Relaxed structures from a DFT study of a Si vacancy near the interface of ZrO2/SiO2 on Si(001)

They can include metastable forms and reference structures, such as a clean host or a free molecule. Learned potentials proposed many of the starting structures, and made any amorphous part.

A periodic cell (H4O130Si121Zr33), relaxed in r2SCAN:
288
Lattice="10.8885 0 0 0 10.8885 0 1.0815 -0.3679 38.1182" pbc="T T T"
O 2.767 2.738 0.173
O 8.225 8.125 0.232
Si 3.958 3.849 0.32
Si 9.383 9.266 0.308
Si 1.51 1.734 0.443
Si 1.916 7.04 0.415
Si 7.118 6.972 0.527
Si 4 9.393 0.47
Si 7.427 1.798 0.604
Si 9.085 3.585 0.654
Si 0.147 8.134 1.593
Si 2.722 0.056 1.667
Si 5.579 2.768 1.696
Si 8.389 0.017 1.756
Si 2.941 5.456 1.758
Si 5.536 8.19 1.777
Si 10.897 2.759 1.884
Si 8.202 5.387 1.854
Si 4.161 1.383 3.034
Si 1.457 4.161 3.109
Si 9.676 6.799 3.058
Si 1.42 9.534 3.053
Si 6.928 9.576 3.089
Si 9.678 1.3 3.237
Si 6.809 4.103 3.212
Si 4.237 6.808 3.173
Si 5.517 0.026 4.435
Si 2.807 2.745 4.434
Si 2.802 8.188 4.439
Si 8.286 8.174 4.428
Si 8.237 2.707 4.492
Si 10.995 5.486 4.493
Si 5.519 5.468 4.594
Si 0.135 10.839 4.55
Si 1.468 1.389 5.85
Si 6.862 1.367 5.84
Si 9.61 4.099 5.831
Si 1.45 6.849 5.843
Si 4.168 9.543 5.819
Si 4.11 4.093 5.874
Si 6.935 6.841 5.863
Si 9.609 9.509 5.866
Si 2.822 0.028 7.199
Si 8.228 0.002 7.196
Si 5.516 2.746 7.191
Si 10.95 2.737 7.214
Si 2.756 5.473 7.229
Si 8.27 5.456 7.224
Si 5.535 8.189 7.207
Si 10.964 8.155 7.228
Si 1.436 9.545 8.543
Si 4.18 1.391 8.555
Si 9.545 1.391 8.58
Si 1.371 4.131 8.604
Si 6.872 4.102 8.565
Si 4.172 6.801 8.569
Si 9.611 6.808 8.622
Si 6.899 9.54 8.591
Si 10.907 -0.015 9.88
Si 5.562 0.059 9.912
Si 2.837 2.809 9.87
Si 2.811 8.19 9.895
Si 8.146 2.724 9.987
Si 5.534 5.446 9.954
Si 8.238 8.16 9.98
Si 10.873 5.437 10.055
Si 1.423 1.406 11.074
Si 4.222 9.559 11.208
Si 4.24 4.04 11.334
Si 1.439 6.86 11.277
Si 9.563 9.562 11.349
Si 6.727 1.452 11.419
Si 9.366 4.115 11.442
Si 6.875 6.8 11.366
Si 2.828 0.095 12.391
Si 10.935 2.69 12.437
Si 2.924 5.553 12.551
Si 8.086 -0.001 12.697
Si 10.979 8.2 12.682
Si 5.567 8.254 12.666
Si 5.572 2.895 12.952
Si 7.964 5.459 13.007
Si 1.456 4.123 13.626
Si 9.711 1.207 13.823
Si 1.698 9.545 13.777
Si 4.054 1.292 13.955
Si 4.272 6.84 14.04
Si 9.64 6.817 14.033
Si 6.907 9.528 14.237
Si 2.379 2.567 15.037
Si 6.173 5.734 14.991
Si 0.481 0.088 15.118
Si 11.042 5.289 15.116
Si 3.305 8.678 15.258
Si 4.975 10.429 15.286
Si 8.248 7.926 15.556
O 0.891 1.752 15.659
Si 10.034 2.45 15.687
O 7.03 6.868 15.825
O 10.228 4.039 15.911
H 1.051 5.966 16.083
O 5.57 4.936 16.302
O 2.93 3.303 16.356
O 11.281 10.274 16.593
H 5.213 -0.013 16.692
O 2.484 8.566 16.71
O 9.152 1.887 16.921
O 8.943 8.118 17.049
O 7.081 3.45 17.604
Si 1.358 9.374 17.567
Si 5.794 4.43 17.826
Si 2.838 3.397 17.958
O 10.25 5.982 18.049
Si 8.389 2.669 18.142
O 1.423 4.169 18.291
Si 9.865 7.549 18.267
O 11.262 8.36 18.336
O 4.297 4.01 18.357
O 2.823 1.922 18.59
O 2.124 10.297 18.648
O 9.607 3.553 18.772
Si 10.829 4.657 18.812
O 6.289 5.375 19.071
O 7.703 1.631 19.151
Si 2.216 0.768 19.529
O 9.075 7.738 19.692
O 0.709 1.26 19.906
O 6.781 10.145 20.017
Si 7.705 0.564 20.353
O 10.991 4.995 20.371
O 9.289 0.212 20.514
Si 6.505 5.185 20.677
O 3.089 0.552 20.863
Si 10.552 1.02 21.095
O 7.936 4.575 21.116
O 5.365 4.203 21.337
O 6.43 6.673 21.349
Si 9.273 8.008 21.282
Zr 6.048 8.829 21.308
O 3.322 5.754 21.689
O 10.43 8.988 21.653
O 7.241 1.192 21.754
Zr 9.838 4.474 21.845
O 10.158 2.414 21.894
O 4.204 8.23 21.921
O 2.984 3.125 22.134
O 9.427 6.61 22.137
O 7.908 8.574 22.07
Si 4.003 4.364 22.175
O 1.612 7.676 22.206
O 11.237 0.301 22.376
Si 3.084 7.171 22.42
O 5.426 10.307 22.622
Zr 3.269 1.027 22.794
O 11.396 4.805 23.205
Zr 0.774 9.223 23.19
Zr 7.634 6.595 23.311
O 2.674 9.952 23.348
Zr 6.677 0.828 23.629
O 4.995 1.953 23.663
O 1.736 1.832 23.809
O 3.964 4.579 23.84
O 8.946 4.833 23.949
O 6.543 4.989 23.885
Zr 10.541 1.546 24.017
O 5.944 7.585 24.037
O 8.518 1.979 24.087
O 3.401 7.181 24.092
Zr 1.966 3.841 24.215
Zr 4.506 9.186 24.192
Zr 10.482 6.015 24.79
O 8.745 7.404 24.818
O 11.518 7.827 24.756
O 10.722 10.615 24.811
O 6.311 10.109 24.965
Zr 7.608 3.604 25.11
Zr 5.097 5.92 25.053
O 3.803 0.311 25.17
O 11.074 3.078 25.319
O 1.441 5.463 25.549
O 6.674 1.654 25.639
Zr 4.616 2.191 25.835
O 2.802 3.039 25.981
O 5.672 4.004 26.011
Zr 2.2 7.295 26.117
O 3.786 8.735 26.108
O 6.739 6.275 26.419
O 3.82 5.998 26.607
O 8.664 9.748 26.591
O 9.831 5.989 26.672
Zr 8.35 7.571 26.845
Zr 6.868 -0.243 26.864
Zr 10.577 10.411 26.895
O 1.545 0.784 26.98
O 8.063 3.74 27.026
O 1.35 9.12 26.987
Zr 3.1 10.446 27.011
O 9.988 1.46 27.138
Zr 0.997 2.731 27.229
O 4.789 0.857 27.467
O 6.538 8.822 27.695
Zr 6.55 4.894 27.989
O 10.04 7.942 28.107
O 1.937 6.847 28.175
O 7.339 1.11 28.324
O 10.455 3.929 28.317
O 2.307 3.735 28.443
Zr 8.959 2.479 28.55
O 4.961 3.632 28.54
Zr 3.409 5.447 28.625
O 8.075 6.18 28.649
Zr 10.012 5.876 28.874
O 5.257 6.37 28.981
O 2.868 9.653 28.999
O 10.664 10.334 29.006
Zr 0.893 8.516 29.123
Zr 5.654 1.852 29.358
O 0.896 1.874 29.514
Zr 5.808 8.315 29.541
O 7.341 3.449 29.55
O 5.456 10.499 29.84
O 3.75 1.502 30.022
O 11.089 6.969 30.268
Zr 2.356 2.951 30.366
O 9.274 1.853 30.46
O 2.899 5.102 30.515
O 7.416 8.191 30.555
Zr 3.631 10.354 30.685
Zr 10.911 0.479 30.761
O 9.573 4.656 30.907
O 0.991 9.381 31.044
O 4.464 8.477 31.085
O 5.861 2.506 31.423
Zr 7.942 3.249 31.577
O 1.968 0.895 31.778
O 1.065 3.692 31.855
Si 10.591 4.519 32.145
Si 7.72 8.402 32.129
O 3.527 3.388 32.236
O 7.081 4.946 32.254
Zr 11.184 7.913 32.341
O 2.43 7.228 32.445
O 9.186 7.855 32.397
O 9.887 0.056 32.467
O 7.46 9.95 32.501
Si 4.847 2.605 32.699
Zr 2.538 5.19 32.65
O 7.831 1.702 32.813
O 11.238 5.843 32.794
O 3.197 9.853 32.89
O 6.524 7.587 32.957
Si 8.414 0.235 33.116
O 4.271 1.125 33.077
Si 2.751 0.498 33.171
O 4.739 5.943 33.159
Zr 4.085 7.978 33.183
O 9.766 3.622 33.262
Si 6.385 5.937 33.289
O 5.431 3.323 34.046
O 11.176 8.738 34.153
O 1.91 0.796 34.484
O 2.414 5.212 34.615
O 8.253 0.068 34.74
O 7.18 5.818 34.706
Si 9.969 3.45 34.922
O 3.4 7.611 35.031
O 11.49 2.892 35.271
O 8.77 2.516 35.434
O 9.227 7.467 35.447
O 3.464 2.535 35.523
O 9.625 4.918 35.495
Si 1.931 1.955 35.632
Si 5.09 2.796 35.572
Si 10.719 8.145 35.579
Si 7.794 1.249 35.748
O 6.18 1.571 35.704
Si 8.465 6.055 35.684
Si 2.41 6.455 35.652
O 11.794 6.989 35.93
O 5.394 3.786 36.835
O 10.753 9.214 36.831
O 1.816 1.258 37.091
O 2.815 5.878 37.118
O 7.822 5.987 37.175
O 8.122 0.798 37.254
H 10.641 3.639 37.438
H 5.726 9.605 37.378
O 3.994 7.896 38.105

A periodic cell (H4O130Si121Zr33, charge +1, net moment 1 μB), relaxed in r2SCAN:
288
Lattice="10.8885 0 0 0 10.8885 0 1.0815 -0.3679 38.1182" pbc="T T T"
O 3.016 8.22 -0.003
O 2.852 2.69 0.202
Si 4.032 3.815 0.314
O 8.315 8.069 0.272
Si 9.455 9.229 0.308
Si 1.582 1.697 0.439
Si 1.998 7.008 0.399
Si 7.191 6.927 0.534
Si 4.098 9.352 0.474
Si 7.505 1.76 0.59
Si 9.174 3.54 0.65
Si 0.236 8.1 1.588
Si 2.809 0.014 1.665
Si 5.667 2.733 1.694
Si 3.017 5.42 1.754
Si 5.622 8.147 1.797
Si 8.466 10.868 1.755
Si 0.09 2.714 1.896
Si 8.29 5.334 1.856
Si 4.263 1.334 3.025
Si 9.776 6.75 3.046
Si 1.55 4.114 3.109
Si 1.518 9.482 3.052
Si 7.024 9.528 3.095
Si 9.767 1.247 3.241
Si 6.909 4.041 3.22
Si 4.324 6.754 3.178
Si 5.615 -0.024 4.442
Si 2.914 2.696 4.425
Si 8.391 8.119 4.424
Si 8.33 2.639 4.514
Si 0.205 5.441 4.495
Si 2.896 8.138 4.453
Si 0.234 10.784 4.55
Si 5.622 5.414 4.593
Si 1.591 1.324 5.833
Si 9.713 4.047 5.825
Si 4.276 9.491 5.827
Si 6.967 1.28 5.871
Si 4.227 4.028 5.869
Si 1.553 6.793 5.858
Si 7.042 6.785 5.859
Si 9.721 9.44 5.864
Si 2.93 -0.031 7.216
Si 5.612 2.671 7.204
Si 11.079 2.683 7.182
Si 2.896 5.424 7.23
Si 8.376 5.4 7.229
Si 5.654 8.133 7.212
Si 11.067 8.104 7.249
Si 8.338 10.78 7.231
Si 9.719 1.3 8.525
Si 4.295 1.315 8.587
Si 6.975 4.034 8.554
Si 1.522 4.053 8.564
Si 9.711 6.748 8.634
Si 4.303 6.765 8.584
Si 1.556 9.483 8.561
Si 7.02 9.403 8.657
Si 11.032 -0.072 9.904
Si 5.679 -0.046 9.939
Si 8.312 2.644 9.902
Si 2.91 2.72 9.899
Si 2.94 8.141 9.929
Si 5.653 5.379 9.973
Si 11.059 5.404 9.999
Si 8.339 7.984 10.119
Si 1.547 1.316 11.152
Si 9.676 3.955 11.243
Si 6.996 1.314 11.337
Si 4.266 4.051 11.307
Si 1.573 6.799 11.296
Si 4.352 9.477 11.275
Si 9.677 9.502 11.347
Si 6.983 6.516 11.576
Si 3.023 0.098 12.514
Si 11.041 2.61 12.552
Si 11.14 8.212 12.638
Si 5.721 2.787 12.669
Si 2.97 5.499 12.662
Si 8.311 -0.043 12.768
Si 5.67 8.122 12.764
Si 7.193 4.469 13.543
Si 1.522 4.044 13.75
Si 1.675 9.646 13.818
Si 9.72 1.341 14.044
Si 4.34 1.376 14.019
Si 9.777 6.943 14.012
Si 4.214 6.905 14.161
Si 6.979 9.496 14.224
Si 2.625 2.544 15.118
Si 8.677 3.186 15.091
Si 10.951 5.249 15.072
Si 0.54 0.214 15.247
Si 5.953 5.76 15.271
Si 3.263 8.793 15.313
Si 5.096 10.43 15.329
Si 8.242 7.911 15.534
O 1.579 1.405 15.654
O 9.843 4.175 15.674
O 7.07 6.81 15.814
H 0.847 5.894 16.151
O 7.837 2.629 16.375
O 3.04 3.389 16.429
O 5.382 5.091 16.632
O 11.184 10.265 16.627
H 5.392 -0.054 16.733
O 2.471 8.661 16.761
O 8.906 8.171 17.009
Si 1.275 9.395 17.612
Si 7.809 2.761 18.012
Si 2.561 3.473 17.977
O 1.029 4.044 18.042
O 10.002 5.971 17.988
Si 5.326 4.637 18.187
O 6.367 3.415 18.343
Si 9.773 7.555 18.256
O 11.218 8.287 18.302
O 9.202 3.51 18.421
O 2.669 2 18.608
O 3.773 4.369 18.607
Si 10.462 4.542 18.633
O 1.99 10.336 18.703
O 7.678 1.358 18.781
O 5.929 5.693 19.263
Si 2.073 0.834 19.547
O 8.987 7.787 19.669
O 11.451 1.311 19.911
O 6.679 10.106 19.948
Si 7.575 0.567 20.199
O 10.696 4.767 20.201
O 9.145 0.254 20.521
Si 6.39 5.27 20.783
O 2.963 0.626 20.866
O 7.839 4.614 21.038
Si 10.407 1.058 21.101
Si 9.199 8.056 21.266
Zr 5.985 8.859 21.31
O 5.301 4.223 21.415
O 7.046 1.293 21.544
O 6.378 6.719 21.524
O 10.396 9.001 21.595
O 3.266 5.796 21.708
O 10.037 2.449 21.907
Zr 9.716 4.503 21.851
O 4.144 8.27 21.941
O 9.334 6.647 22.108
O 7.86 8.654 22.069
O 2.88 3.183 22.163
Si 3.922 4.404 22.214
O 1.549 7.701 22.216
O 11.094 0.327 22.376
Si 3.023 7.21 22.438
O 5.362 10.355 22.575
Zr 3.174 1.067 22.793
O 11.312 4.85 23.169
Zr 0.699 9.258 23.175
O 2.593 9.993 23.331
Zr 7.584 6.679 23.379
Zr 6.607 0.923 23.499
O 4.913 2.002 23.618
O 1.634 1.855 23.795
O 3.889 4.618 23.873
O 6.479 5.048 23.895
Zr 10.452 1.576 24.022
O 8.426 2.034 24.012
O 8.871 4.902 23.967
O 3.351 7.225 24.104
O 5.894 7.658 24.11
Zr 1.877 3.874 24.195
Zr 4.453 9.247 24.183
Zr 10.436 6.054 24.795
O 8.738 7.487 24.842
O 11.473 7.868 24.752
O 10.662 10.645 24.811
O 6.273 10.208 24.885
O 3.743 0.35 25.142
Zr 7.533 3.653 25.114
Zr 5.039 5.967 25.067
O 10.999 3.13 25.308
O 1.397 5.504 25.527
O 6.607 1.719 25.574
Zr 4.559 2.234 25.795
O 2.733 3.066 25.956
O 5.607 4.048 26.028
Zr 2.152 7.341 26.109
O 3.743 8.787 26.1
O 6.718 6.301 26.42
O 3.769 6.049 26.617
O 8.621 9.793 26.583
O 9.796 6.024 26.68
Zr 6.827 -0.193 26.793
Zr 8.314 7.618 26.86
Zr 10.538 10.44 26.889
O 1.5 0.82 26.975
O 8.014 3.77 27.022
O 1.312 9.156 26.984
Zr 3.061 10.491 27.006
O 9.947 1.493 27.113
Zr 0.956 2.77 27.213
O 4.744 0.912 27.435
O 6.495 8.877 27.66
Zr 6.517 4.934 28.004
O 9.999 7.985 28.11
O 1.88 6.874 28.168
O 7.291 1.151 28.272
O 10.413 3.954 28.311
O 2.271 3.775 28.43
Zr 8.918 2.502 28.531
O 4.924 3.685 28.576
Zr 3.374 5.49 28.623
O 8.045 6.211 28.664
Zr 9.984 5.904 28.867
O 5.223 6.422 28.971
O 2.842 9.679 28.987
O 10.638 10.368 29.005
Zr 0.863 8.547 29.114
Zr 5.625 1.881 29.338
O 0.877 1.908 29.517
O 7.317 3.474 29.548
Zr 5.794 8.366 29.521
O 5.426 10.53 29.82
O 3.726 1.522 30.012
Zr 2.345 2.982 30.348
O 11.056 7 30.268
O 9.24 1.859 30.444
O 2.868 5.135 30.514
O 7.402 8.232 30.542
Zr 3.602 10.375 30.675
Zr 10.895 0.507 30.752
O 9.567 4.655 30.923
O 0.988 9.403 31.036
O 4.457 8.506 31.078
O 5.863 2.498 31.418
Zr 7.934 3.255 31.568
O 1.96 0.909 31.781
O 1.071 3.702 31.864
Si 7.713 8.431 32.115
O 3.543 3.414 32.22
Si 10.594 4.525 32.154
O 7.085 4.951 32.266
Zr 11.177 7.925 32.323
O 2.431 7.242 32.442
O 9.18 7.889 32.393
O 9.886 0.073 32.463
O 7.449 9.976 32.497
Zr 2.54 5.204 32.64
Si 4.849 2.614 32.69
O 7.839 1.727 32.837
O 11.236 5.857 32.792
O 3.191 9.865 32.891
O 6.529 7.604 32.95
Si 8.415 0.252 33.11
O 4.262 1.144 33.084
Si 2.747 0.509 33.168
O 4.747 5.959 33.165
Zr 4.087 7.994 33.165
O 9.793 3.621 33.284
Si 6.394 5.956 33.29
O 5.443 3.319 34.045
O 11.196 8.726 34.157
O 1.922 0.803 34.496
O 2.422 5.209 34.614
O 8.276 0.064 34.738
O 7.196 5.839 34.712
Si 9.998 3.448 34.933
O 3.414 7.619 35.031
O 11.518 2.895 35.306
O 8.81 2.508 35.468
O 9.644 4.911 35.517
O 9.253 7.463 35.473
Si 1.961 1.955 35.641
O 3.495 2.534 35.552
Si 5.121 2.788 35.565
Si 2.438 6.454 35.641
Si 10.751 8.131 35.579
Si 7.827 1.241 35.748
O 6.214 1.567 35.717
Si 8.486 6.051 35.684
O 11.824 6.982 35.959
O 5.44 3.772 36.839
O 10.791 9.2 36.841
O 1.868 1.245 37.106
O 2.867 5.866 37.106
O 7.857 5.972 37.189
O 8.158 0.768 37.256
H 5.838 9.565 37.392
H 10.75 3.615 37.451

A periodic cell (H4O130Si121Zr33, charge +1, net moment 1 μB), relaxed in r2SCAN:
288
Lattice="10.8885 0 0 0 10.8885 0 1.0815 -0.3679 38.1182" pbc="T T T"
O 2.78 2.74 0.188
O 8.235 8.127 0.247
Si 3.97 3.853 0.311
Si 9.393 9.268 0.3
Si 1.52 1.737 0.435
Si 1.927 7.04 0.404
Si 7.128 6.971 0.521
Si 4.014 9.395 0.458
Si 7.441 1.801 0.592
Si 9.099 3.588 0.644
Si 0.16 8.136 1.583
Si 8.402 0.021 1.747
Si 2.735 0.057 1.656
Si 5.594 2.771 1.685
Si 8.216 5.387 1.846
Si 2.954 5.459 1.75
Si 5.547 8.192 1.769
Si 10.908 2.761 1.878
Si 4.176 1.384 3.019
Si 9.691 6.8 3.045
Si 1.434 9.534 3.04
Si 1.47 4.163 3.098
Si 6.941 9.578 3.076
Si 9.691 1.301 3.228
Si 6.824 4.102 3.202
Si 4.25 6.81 3.163
Si 5.531 0.027 4.421
Si 2.823 2.745 4.417
Si 2.814 8.189 4.427
Si 8.301 8.174 4.413
Si 8.251 2.706 4.481
Si 11.009 5.487 4.481
Si 0.15 10.837 4.537
Si 5.534 5.468 4.58
Si 1.485 1.387 5.832
Si 6.877 1.365 5.825
Si 9.626 4.099 5.817
Si 1.464 6.85 5.831
Si 6.95 6.84 5.846
Si 4.182 9.546 5.803
Si 4.124 4.093 5.857
Si 9.625 9.506 5.851
Si 2.833 0.025 7.184
Si 8.244 -0.001 7.178
Si 5.531 2.745 7.171
Si 10.969 2.734 7.194
Si 2.772 5.473 7.213
Si 8.289 5.458 7.209
Si 5.548 8.187 7.185
Si 10.979 8.155 7.216
Si 4.196 1.391 8.534
Si 6.887 4.1 8.541
Si 1.451 9.543 8.534
Si 9.572 1.383 8.556
Si 1.385 4.133 8.583
Si 4.183 6.808 8.551
Si 9.628 6.807 8.61
Si 6.92 9.527 8.566
Si 2.834 2.791 9.845
Si 5.558 0.026 9.876
Si 10.924 -0.019 9.873
Si 8.185 2.735 9.948
Si 5.567 5.467 9.923
Si 2.821 8.187 9.889
Si 10.893 5.435 10.04
Si 8.255 8.157 9.968
Si 1.433 1.404 11.077
Si 4.234 9.549 11.21
Si 6.812 1.383 11.339
Si 4.202 4.111 11.272
Si 1.447 6.859 11.273
Si 9.582 9.553 11.34
Si 9.392 4.113 11.422
Si 6.894 6.801 11.359
Si 2.826 0.075 12.388
Si 10.945 2.687 12.437
Si 2.914 5.564 12.578
Si 8.116 -0.023 12.708
Si 5.394 2.675 12.708
Si 5.581 8.246 12.668
Si 10.978 8.186 12.681
Si 7.981 5.442 12.976
Si 1.451 4.12 13.638
Si 9.724 1.207 13.827
Si 1.686 9.54 13.791
Si 4.01 1.246 14.024
Si 9.63 6.798 14.041
Si 4.258 6.867 14.052
Si 6.913 9.519 14.239
Si 0.474 0.086 15.14
Si 2.352 2.579 15.075
Si 11.037 5.285 15.132
Si 6.12 5.774 15.063
Si 3.289 8.685 15.281
Si 4.992 10.404 15.322
Si 8.258 7.93 15.569
O 0.885 1.747 15.668
Si 9.998 2.45 15.7
O 7.027 6.884 15.84
O 10.213 4.035 15.903
H 1.045 5.972 16.09
O 5.517 4.962 16.345
O 2.925 3.309 16.379
O 11.275 10.265 16.604
H 5.232 -0.024 16.72
O 2.474 8.563 16.722
O 9.094 1.886 16.907
O 8.956 8.125 17.044
O 7.044 3.455 17.596
Si 1.35 9.371 17.595
Si 5.764 4.433 17.87
Si 2.812 3.395 17.99
O 10.233 5.977 18.039
Si 8.348 2.669 18.152
O 1.394 4.164 18.288
Si 9.858 7.543 18.284
O 11.258 8.348 18.344
O 4.268 4.01 18.389
O 2.8 1.913 18.594
O 9.583 3.547 18.742
O 2.122 10.296 18.657
Si 10.8 4.653 18.823
O 6.275 5.381 19.09
O 7.66 1.632 19.151
Si 2.204 0.764 19.556
O 9.055 7.738 19.69
O 0.695 1.249 19.916
O 6.758 10.144 20.018
Si 7.681 0.561 20.36
O 10.962 4.99 20.373
O 9.27 0.222 20.493
Si 6.506 5.19 20.703
O 3.082 0.551 20.878
Si 10.527 1.02 21.102
O 7.937 4.562 21.103
O 5.364 4.207 21.35
Si 9.265 8.014 21.284
Zr 6.038 8.837 21.334
O 6.441 6.68 21.362
O 10.44 8.982 21.622
O 3.318 5.754 21.692
O 7.23 1.19 21.761
O 10.144 2.42 21.89
Zr 9.824 4.475 21.875
O 4.193 8.231 21.901
O 2.987 3.123 22.142
O 9.411 6.615 22.134
O 7.911 8.594 22.078
Si 4 4.368 22.187
O 1.605 7.672 22.21
O 11.194 0.295 22.387
Si 3.079 7.173 22.421
O 5.405 10.322 22.635
Zr 3.275 1.03 22.818
O 11.395 4.811 23.21
Zr 0.764 9.219 23.189
Zr 7.636 6.62 23.335
O 2.659 9.952 23.35
Zr 6.672 0.834 23.645
O 4.996 1.967 23.679
O 1.724 1.829 23.803
O 3.958 4.588 23.849
O 6.542 5.007 23.883
Zr 10.532 1.543 24.032
O 8.944 4.844 23.955
O 5.939 7.607 24.033
O 8.511 1.989 24.088
O 3.402 7.191 24.092
Zr 1.962 3.84 24.221
Zr 4.493 9.197 24.207
Zr 10.484 6.016 24.806
O 8.754 7.418 24.831
O 11.519 7.827 24.758
O 10.717 10.612 24.82
O 6.305 10.116 24.973
Zr 7.6 3.612 25.114
Zr 5.094 5.93 25.054
O 3.796 0.318 25.165
O 11.072 3.083 25.322
O 1.443 5.464 25.557
O 6.674 1.659 25.651
Zr 4.616 2.199 25.853
O 2.798 3.038 25.982
O 5.668 4.012 26.006
Zr 2.197 7.299 26.123
O 3.783 8.741 26.117
O 6.741 6.278 26.416
O 3.821 6.005 26.609
O 8.659 9.752 26.601
O 9.83 5.991 26.684
Zr 6.861 -0.244 26.875
Zr 8.348 7.577 26.86
Zr 10.572 10.413 26.903
O 1.54 0.787 26.982
O 8.061 3.744 27.027
O 1.345 9.121 26.991
Zr 3.092 10.451 27.017
O 9.984 1.464 27.137
Zr 0.992 2.735 27.235
O 4.787 0.851 27.47
O 6.539 8.816 27.7
Zr 6.548 4.898 27.99
O 10.036 7.945 28.117
O 1.935 6.849 28.18
O 7.337 1.11 28.331
O 10.452 3.931 28.323
O 2.307 3.735 28.446
O 4.962 3.622 28.526
Zr 8.956 2.48 28.552
Zr 3.406 5.449 28.626
O 8.07 6.184 28.654
Zr 10.007 5.876 28.883
O 5.255 6.365 28.984
O 2.863 9.656 29
O 10.662 10.337 29.012
Zr 0.891 8.518 29.127
Zr 5.654 1.853 29.361
O 0.896 1.875 29.517
Zr 5.81 8.311 29.547
O 7.338 3.453 29.552
O 5.455 10.493 29.838
O 3.752 1.501 30.026
O 11.089 6.97 30.275
Zr 2.356 2.95 30.368
O 9.272 1.857 30.464
O 2.903 5.101 30.518
O 7.418 8.189 30.56
Zr 3.631 10.352 30.685
Zr 10.911 0.481 30.765
O 9.571 4.659 30.911
O 0.993 9.383 31.047
O 4.462 8.473 31.087
O 5.862 2.506 31.425
Zr 7.942 3.25 31.578
O 1.97 0.896 31.781
O 1.065 3.694 31.857
Si 10.592 4.521 32.147
Si 7.72 8.405 32.134
O 3.527 3.387 32.241
O 7.082 4.947 32.258
Zr 11.183 7.912 32.339
O 2.43 7.229 32.448
O 9.186 7.859 32.408
O 9.887 0.058 32.47
O 7.457 9.953 32.502
Zr 2.539 5.191 32.648
Si 4.848 2.605 32.7
O 7.831 1.707 32.822
O 11.238 5.844 32.799
O 3.2 9.854 32.893
O 6.524 7.59 32.962
Si 8.413 0.237 33.115
O 4.274 1.127 33.087
Si 2.755 0.498 33.172
O 4.739 5.943 33.164
Zr 4.086 7.979 33.181
O 9.769 3.622 33.265
Si 6.386 5.939 33.291
O 5.435 3.324 34.047
O 11.186 8.736 34.156
O 1.915 0.798 34.487
O 2.411 5.209 34.618
O 8.256 0.067 34.742
O 7.183 5.821 34.709
Si 9.973 3.451 34.921
O 3.402 7.611 35.035
O 11.493 2.894 35.279
O 8.777 2.517 35.445
O 3.47 2.538 35.535
O 9.63 4.917 35.501
O 9.233 7.468 35.457
Si 1.936 1.959 35.628
Si 5.096 2.797 35.568
Si 2.413 6.454 35.648
Si 10.727 8.143 35.577
Si 7.798 1.25 35.744
O 6.185 1.574 35.713
Si 8.47 6.055 35.679
O 11.8 6.991 35.948
O 5.401 3.79 36.834
O 10.758 9.218 36.83
O 1.823 1.261 37.093
O 2.824 5.874 37.116
O 7.83 5.987 37.176
O 8.126 0.793 37.254
H 10.667 3.651 37.437
H 5.743 9.608 37.37
O 4.006 7.898 38.105
